* diamond-cubic germanium: WC (remark: doubtful: it includes the strain energy of another functional's geometry) relative energy ΔE vs. the lonsdaleite-type polymorph -17.13 meV per atom